crystal & space group & system & method & mean NN distance [angstrom] & extent of the slab's atomic coordinates along the surface normal [angstrom] & shortest interatomic contact [angstrom] \\
\hline
tetragonal LiMnAsO$_{4}$ & I$\bar{4}$, tetragonal & (100) surface, t$_{film}$ = 5.0 Å & DFT (PBE) & 1.779 & 4.122 & 1.701 \\
HgZn2S2Se & Imm2 & (100) surface, 7.9 Å film & DFT (PBEsol) & 2.336 & 6.605 & 2.256 \\